We ran PET-OMat-S (machine-learned potential) on a (11-20)-oriented surface of InCu2Sb in P-6m2 (8.4 Å film) and found that its γ_surf is 0.77 J/m^2. When an Au_Zn center in rutile ZnF2 (1 in 8) is calculated with HSE06@PBE, the calculated maximum bandgap in the neighbourhood of the Fermi energy is 2.450 eV, the calculated highest occupied to lowest unoccupied eigenvalue gap is 2.450 eV, the total spin moment per cell is 1 μB and the maximum local spin moment is 0.635 μB. When undoped ZnF2 (P42/mnm) is measured, the band gap is 7.0 eV. We ran r²SCAN on Hg substituting for Al in zinc-blende AlP in F-43m (1 in 27) (remark: doubtful: it includes the strain energy of another functional's geometry) and found that its substitutional energy is 2.89 eV. We ran GGA-PBEsol on a (100)-oriented surface of NiAl in C2/m (10.7 Å film) and found that its electronic DOS in a window of about ±0.2 eV centered on the Fermi energy is 0.588 states/eV per atom. We ran GGA-PBEsol on the (001) surface of rock-salt PbSe in Fm-3m (12.2 Å film) and found that its IP is 4.45 eV. When a Cl_C center (next to 6 Ti) in NbTi3C4 in R-3m (1 in 16) is calculated with LDA (remark: doubtful: it includes the strain energy of another functional's geometry), the substitutional energy is 0.14 eV. We ran PET-OMAD-S (machine-learned potential) on the (11-20) surface of LaYO3 in P-3m1 (5.7 Å film) and found that its γ_surf is 1.13 J/m^2. We ran LDA on Bi2Sb2SeTe5 in P1 and found that its volume is 30.8 A^3/atom. We ran LDA on Au2As2P in C2/m and found that its calculated band gap E_g is 0.00 eV. We ran GGA-PBE on a (11-20)-oriented surface of Al2O3 in R3m (6.1 Å film) and found that its conduction band minimum below the vacuum level is 2.76 eV. When Al2O3 (phase not stated) is measured, the electron affinity is 1 eV. When InGaAlP3 in Cm is calculated with SevenNet-0+D3(BJ) (machine-learned potential), the volume is 21.8 A^3/atom. We ran vdW-DF-C09 on the (11-20) surface of TiNbCN in R3m (4.6 Å film) (remark: doubtful) and found that its electronic DOS in a window of about ±0.2 eV centered on the Fermi energy is 0.488 states/eV per atom. When a (100)-oriented surface of YAlO3 perovskite (8.0 Å film) is calculated with HSE06@PBE, the calculated E_g (direct) is 5.157 eV. We ran GGA-PBEsol on a Cd_In center (4-fold site) in ordered InGa0.5Al0.5O3 in Cm (1 in 6) and found that its total spin moment per cell is 0.993 μB and its maximum local spin moment is 0.244 μB. When Fe5CuPd2N2 in I4/mmm is calculated with GGA-PBE, the formation energy is -0.07 eV/atom. When InGaScAlO6 in Cm is calculated with GGA-PBE, the theoretical density is 4.791 g/cm³, the mean nearest-neighbour distance is 1.882 angstrom, the lattice constant a is 12.99 angstrom, the cell length b is 3.200 angstrom, the c lattice constant is 6.007 angstrom and the angle between the a and c axes of the conventional cell is 101.9 deg. When a (100)-oriented surface of tetragonal ZrO2 (9.1 Å film) is calculated with HSEsol, the IP is 6.11 eV. We ran GGA-PBEsol on a slab cut parallel to the (110) plane of CoCuAl2 (about 10 Å thick, with In for the outermost Al) and found that its calculated band gap E_g is 0.00 eV. We ran HSE06@PBE on a 2D form of ordered Mg0.5Zn0.5I2 in P2/m (1 layer) and found that its conduction band minimum below the vacuum level is 3.86 eV. When Au substituting for Ag in Na3AgIn2 in Fd-3m (1 in 4) is calculated with optB88-vdW, the electronic DOS in a window of about ±0.4 eV centered on the Fermi energy is 0.338 states/eV per atom. When a Pb_Cu center (6-fold site) in Ba2NaAgCu2O4 in P-1 (1 in 6) is calculated with r²SCAN, the total spin moment per cell is 1 μB and the maximum local spin moment is 0.069 μB. When a neutral Se-on-Te antisite in Zn4TeSe3 in P-43m (32-atom cell, from the pure elements) is calculated with GGA-PBE, the energy of formation is -0.60 eV. We ran r²SCAN on a neutral V_Li center in Li2MgMn3O8 in R-3m (28-atom cell) and found that its total spin moment per cell is 17 μB and its maximum local spin moment is 2.854 μB. When Co3NiSi4 in P21 is calculated with r²SCAN, the electronic DOS in a window of about ±0.4 eV centered on the Fermi energy is 0.351 states/eV per atom. When a (111)-oriented surface of cuprite (Cu2O) (12.1 Å film) is calculated with GGA-PBEsol (remark: doubtful: it includes the strain energy of another functional's geometry), the γ_surf is 1.09 J/m^2. We ran PET-MAD-S 1.6 (machine-learned potential) on a neutral V_Hg center in B2 LaHg (32-atom cell, Hg-rich) and found that its energy of formation is 1.63 eV. We ran CHGNet 0.3.0 (machine-learned potential) on a (010)-oriented surface of VSi in Amm2 (10.5 Å film) (remark: doubtful) and found that its γ_surf is 1.66 J/m^2. When a (010)-oriented surface of HfPdSi in Pnma (7.7 Å film) is calculated with AM05 (remark: doubtful: it includes the strain energy of another functional's geometry), the γ_surf is 2.62 J/m^2. When a neutral V_Mo center (next to 6 Mo and 2 Ta) in TaMo in R-3m (32-atom cell) is calculated with optB86b-vdW, the electronic DOS in a window of about ±0.4 eV centered on the Fermi energy is 0.859 states/eV per atom. When WGeSi in C2/m is calculated with GGA-PBEsol, the electronic DOS in a window of about ±0.2 eV centered on the Fermi energy is 0.161 states/eV per atom. We ran PET-MAD-S 1.6 (machine-learned potential) on a neutral V_C center (next to 1 Nb and 5 Ta) in TiTa3Nb2C3 in Cm (27-atom cell, from the pure elements) and found that its energy of formation is 2.71 eV. We ran PET-OMat-S (machine-learned potential) on LaPd2Ge2 in I4/mmm and found that its formation energy is -0.86 eV/atom.